Computed values

When Ni7Ga8 [Pm-3m] is calculated with r²SCAN, the cell volume per atom is 12.5 Å³ per atom.